A neutral Sb atom on As's site in α phase of the clean GaAs(001)-c(4×4) surface (1.28 nm² supercell) was studied in HSE06-D3(BJ)//r2SCAN+rVV10 (remark: r2SCAN+rVV10 missed its lab check), where its segregation energy from the eighth atomic layer to the sixth atomic layer (negative if favourable) equals 0.01 eV.
A neutral C atom on As's site in α phase of the clean GaAs(001)-c(4×4) surface (1.28 nm² supercell) was studied in r2SCAN+rVV10 (remark: this method missed its lab check; may include the trapping of the dopant's carrier), where its segregation energy from the eighth atomic layer to the sixth atomic layer (negative if favourable) equals 0.02 eV.